First-principles data

Q: What does the study of a defect (r2SCAN+rVV10, along one configuration coordinate) give for Pd on Ag's site in Ag2Cd2Be2AlBS8 (P-4)?
A: The room-temperature width of the acceptor's emission band is 0.46 eV and the defect's Huang-Rhys factor is 36.1.